First-principles data

Q: What does DFT (LDA) give for Ga_Sn (site 1 of 2) in HfTiSn₂S₈ [P3m1] (site fraction 1/6)?
A: The calculated gap between filled and empty levels is 0.000 eV.

Task: estimate the PBEsol+D3 result for V_O⁰ (next to 4 Zn) in CdZnO₂ [P3m1] (32-atom supercell).
Answer: calculated gap between filled and empty levels 0.000 eV

Q: What does DFT (PBE) give for F_O in CaRh₂O₄ [Fd-3m] (6.25% F doping)?
A: The calculated gap between filled and empty levels is 0.126 eV.

Task: estimate the DFT (LDA) result for Oᵢ⁰ in copper zinc tin selenide [I-42m] (32-atom supercell).
Answer: calculated gap between filled and empty levels 0.000 eV

Task: estimate the rVV10 result for V_Cl⁰ (site 2 of 2) in bismuth(I) chloride [C2/m] (24-atom supercell).
Answer: calculated gap between filled and empty levels 0.000 eV

Task: estimate the hybrid DFT (HSE06) result for Se_Br in RbPb₂PBr₂ [P-6m2] (25% Se doping) (remark: doubtful: the moment doesn't fit the electron count, so bands are partly filled on this k-mesh).
Answer: calculated gap between filled and empty levels 0.000 eV, net spin moment of the cell 0.747 μB and largest spin moment on one atom 0.189 μB

Q: What does DFT (PBEsol) give for Si_Sb in In₂AlP₂Sb [Imm2] (site fraction 1/5)?
A: The calculated gap between filled and empty levels is 0.000 eV.

Q: What does DFT (PBEsol) give for Cd substituting for Tl in KTlCr2F6 [Fm-3m] (1 in 4)?
A: The calculated gap between filled and empty levels is 0.000 eV.

Q: What does r2SCAN+D3(BJ) give for Pb substituting for Al in Al2GaB3N3P3 [P-62m] (1 in 6)?
A: The calculated gap between filled and empty levels is 0.000 eV.

Task: estimate the TPSS result for Si_P in palladium diphosphide [C2/c] (12.5% Si doping).
Answer: calculated gap between filled and empty levels 0.000 eV

Q: What does DFT (PBE) give for N_S in MgSn₂SSe₂ [P-3m1] (site fraction 1/4)?
A: The calculated gap between filled and empty levels is 0.000 eV.

Task: estimate the optB88-vdW result for Si substituting for N (site 2 of 7) in In5GaAlN7 [Cm] (1 in 21) (remark: doubtful: the moment doesn't fit the electron count, so bands are partly filled on this k-mesh).
Answer: calculated gap between filled and empty levels 0.000 eV